Calculated properties

trigonal MgHg5SeTe5 [P3m1] by PET-OMat-S (machine-learned potential) => E_f -0.31 eV per atom
CdHg3Zn4Se8 [P3m1] by Stillinger-Weber (force field) => atomic volume 25.2 Å³ per atom
CaCu2Sn2 [I4/mmm] by PBEsol (remark: without LO-TO splitting) => highest-frequency Γ mode without LO–TO splitting 194 cm^-1
trigonal SrMn2O8 [P-3m1] by LDA => calculated minimum direct energy gap 1.697 eV